Computed values

r2SCAN+rVV10 predicts that CaAgSb<sub>2</sub> (#129) has a formation energy of -0.53 eV/atom. r²SCAN gives BaSr<sub>4</sub>Ga<sub>2</sub> (#65) a formation energy of -0.20 eV/atom. r²SCAN gives Sc8P3NSe3 (R-3m) a formation energy of -1.67 eV/atom. r²SCAN gives Ta<sub>3</sub>MnRu<sub>4</sub> (#47) a formation energy of -0.42 eV/atom. r²SCAN predicts that PbBeSi<sub>2</sub>O<sub>6</sub> (#15) has a formation energy of -2.64 eV/atom. r²SCAN predicts that full-Heusler Ru<sub>2</sub>TiGa has a formation energy of -0.68 eV/atom. r²SCAN gives Y2FeNi3Ge4 (P-4m2) a formation energy of -0.64 eV/atom. r²SCAN predicts that Hf3Zr7Ga3Sb3 (P-62m) has a formation energy of -0.67 eV/atom. r²SCAN predicts that T1-phase NaNbO<sub>3</sub> has a formation energy of -2.73 eV/atom. In experiments on NaNbO3 (Pbcm), the formation enthalpy is -1315.9 kJ/mol (298 K). r2SCAN+rVV10 predicts that Sr<sub>2</sub>EuTe<sub>3</sub> (#164) has a formation energy of -2.01 eV/atom. r²SCAN gives MgInF<sub>6</sub> (#225) a formation energy of -2.68 eV/atom. r²SCAN gives CaCuIn<sub>2</sub> (#63) a formation energy of -0.41 eV/atom. r²SCAN predicts that Ti2ON2 (P1) has a formation energy of -2.13 eV/atom. r²SCAN predicts that Ag<sub>10</sub>In<sub>3</sub> (#176) has a formation energy of -0.05 eV/atom. r²SCAN predicts that SrNi<sub>2</sub>Ir<sub>3</sub> (#191) has a formation energy of -0.16 eV/atom. r²SCAN gives Hg<sub>2</sub>VO<sub>3</sub>(AsO<sub>4</sub>) (#8) a formation energy of -1.38 eV/atom. r²SCAN gives La<sub>3</sub>Ni<sub>4</sub>Cu<sub>2</sub> (#12) a formation energy of -0.24 eV/atom. r²SCAN predicts that Hf2O(AsO4)2 (C2/m) has a formation energy of -2.49 eV/atom. r2SCAN+rVV10 gives Cs<sub>2</sub>AgBi (#63) a formation energy of -0.43 eV/atom. r²SCAN gives Ca<sub>2</sub>Cu<sub>3</sub>Zn (#69) a formation energy of -0.12 eV/atom. r²SCAN gives Pd2AgSn2 (P-3m1) a formation energy of -0.36 eV/atom. r2SCAN+U predicts that Sr<sub>3</sub>Mn<sub>2</sub>TiO<sub>9</sub> (#164) has a formation energy of -2.85 eV/atom. r²SCAN predicts that Cs<sub>3</sub>RbZn<sub>2</sub>F<sub>9</sub> (#164) has a formation energy of -2.66 eV/atom. r2SCAN+rVV10 gives BiSe<sub>2</sub> (#1) a formation energy of -0.26 eV/atom.